| Formula | Case | Theory | Remark | Work function shift ΔΦ on coating [eV] |
|---|---|---|---|---|
| adsorbate-free Ni(111) surface | ordered monolayer of the phosphonic acid C2H7O3P (R-PO(OH)2 → RPO3H* + ½ H2, R = ethyl), 4.81 × 10¹⁴ molecules/cm², 1 per cell | BEEF-vdW on rev-vdW-DF2 geometries | this kind of calculation missed its lab check; such changes were mostly too negative | -1.11 |